hybrid DFT (HSE06) run on YWB4 in Pbam, C on B's site, site 4h at 0.13 0.97 0.5 finished: E(1+/0) - E_VBM = 0.42 eV, E_CBM - E(1+/0) = 0.00 eV
DD-RSH-CAM run on ZnSb2O4 in P42/mbc, O vacancy, site 8h at 0.14 0.4 0 (remark: further charges may be stable) finished: E(2+/0) - E_VBM = 2.73 eV, E_CBM - E(2+/0) = 1.63 eV